DFT results

Compound, Space group, System, Method, Remark, Result
ordered Ta₀.₅Nb₀.₅W₃, #65, -, GGA-PBEsol, -, incompressibility 291 GPa
TaGe, #63, fixed HfGe cell, MS-B86bl, -, calculated bandgap energy 0.00 eV
AcHgO6I, P312, -, MACE-MPA-0 (machine-learned potential), -, incompressibility 98 GPa
Rb₂CdSnBr₆, #146, -, PBEsol+D3(BJ), doubtful: it includes the strain energy of another functional's geometry, heat of formation -1.45 eV atom⁻¹
Fe₂Co, #139, -, PBEsol+SOC, -, magnetic moment 2.33 μB/atom
Zr₄N₃, #65, fixed Ti₄N₃ cell, GGA-PBEsol, -, bulk resistivity at room temperature 13.5 micro-ohm cm
Ta₃MoRu₄Au₄, #44, -, vdW-DF-C09, doubtful: it includes the strain energy of another functional's geometry, heat of formation -0.06 eV atom⁻¹
CaScSe₂, #123, -, LDA, -, calculated bandgap energy 0.00 eV